First-principles data

compound	symmetry	case	functional	D(E) averaged from about 0.2 eV below to about 0.2 eV above EF [states/eV per atom]
Au3Bi5Sb	P31m, trigonal	(10-10) face, slab thickness = 5.9 Å	vdW-DF-cx	0.488